Compound  Space group  Functional  Remark  ΔE_f [eV/atom]
cubic KRbTe  F-43m  LDA  -  -1.03
hexagonal Ga2CS  P6_3/mmc  PBE  doubtful: it includes the strain energy of another functional's geometry  0.33
rock-salt YSe  Fm-3m  PBEsol  -  -1.85
tetragonal GaRu2Ta3  P4/mmm  LDA  doubtful: it includes the strain energy of another functional's geometry  -0.21